{"compound": "YSc2InN4", "space_group": "Pmmm", "system": "+0.75% biaxial strain in the (010) plane", "method": "HSE", "calculated band gap E_g [eV]": 1.74}